PBE predicts that rutile GeO2 (ε_biax = +2.4% in the (001) plane) has a calculated band gap of 1.44 eV. Experiment gives unstrained GeO2 (rutile, P42/mnm) a band gap of 4.68 eV.